Simulation summary

When Na3SeO4F (space group P-43m) is calculated with WC, the average electron effective mass is 0.59 m0.

When MgHg<sub>2</sub>ZnTe<sub>4</sub> (space group R3m, no. 160) is calculated with HISS, the average electron effective mass is 0.08 m0.